Calculations on the band of the umbrella of CH3 bonded to N (mixed with the antisymmetric deformation of CH3 bonded to N; 4 modes per cell) at the reacting site before the step O-H* + O-Hf(C5H5)(NMe2)2* → (O)2Hf(C5H5)(NMe2)* + HNMe2 (earlier: HfCp(NMe2)3 binds at O-H and loses NMe2 as HNMe2) on amorphous SiO2 surface model (OH coverage = 4.1 nm⁻²) (slab model with a cell area of 1.5 nm²) with r2SCAN+rVV10 (remark: such values missed their lab check in r2SCAN+rVV10; one small patch, and a learned potential made the glass) yield a harmonic wavenumber of the band's lowest mode of 1427 cm-1 and a harmonic wavenumber of the band's highest mode of 1459 cm-1.
With r2SCAN meta-GGA, we obtain for an O atom (bonded to 1 In and 2 Ga; 3.98 Å from the defect) at an O vacancy (charge +2; the missing O was bonded to 2 In and 1 Ga; nearest metals In at 2.2 Å, Ga at 2.3 Å, In at 2.4 Å, In at 3.3 Å and Ga at 3.6 Å) in amorphous InGaZnO4 of low density (5.53 g/cm³) (remark: not checked against measurements; a learned potential made the glass; without the cell's charged background, about 0.2 eV higher per unit of positive charge; with the core hole its sign may differ) an initial-state O 1s binding-energy shift (relative to its element's mean in the defect-free film) of -0.21 eV and an initial-state O 1s binding-energy shift (relative to the same atom without the defect) of -0.01 eV.
With r2SCAN + one-dimensional multiphonon theory with HSE06 coupling, we obtain for a Hg_{Hf} center in monoclinic hafnia (μ_tot(q = -3) = 1 μB, μ_tot(q = -4) = 0 μB, q = -3 in a metastable atomic configuration) (remark: one charge is never the lowest (negative U); it has rearranged away from the named sites; the repulsion is overstated; such values missed their lab check badly, and real capture can be far faster) a direct multiphonon capture cross-section at 300 K (electron capture at charge -3) of 5.8e-21 cm².
Calculations on a C atom (in CH3Ga; bonded to 3 H and Ga) of reacted GaMe3 (split into CH3Ga (on Ru) and 2 × CH3 (on Ru)) on pristine ruthenium (0001) substrate (adsorbed at a surface density of 0.99 × 10¹⁴ per cm²) with r2SCAN on r2SCAN+rVV10 geometries (remark: other products may be lower) yield a Bader charge of C (ground state) of -0.45 e, a Bader charge of C (with the core hole, counting its charge) of -1.20 e and an adsorbate's gain of Bader electrons with the core hole (which overstates the charge transfer) of 0.84.
With r2SCAN+rVV10, we obtain for the reaction Si2H6(g) + Cl* → SiH3* + SiH3Cl(g) (exchange with a surface group; the two bonds swap partners) at a surface Si atom that is rebonded to a step on Cl-terminated Si(001)-(2×1) with rebonded SB steps (4.73 nm² simulation cell) (remark: not checked against measurements) an adsorption energy before reaction (negative if bound) of -0.31 eV.